SrAl₂Te₄ [I422, no. 97], (100) surface plane, film 16.4 angstroms in thickness / TASK / valence band maximum below the vacuum level: 5.92 eV
Ca₆O₅F [C2/m, no. 12] / HSE06 / N(E) within ~0.4 eV of E_F: 0.170 states/eV per atom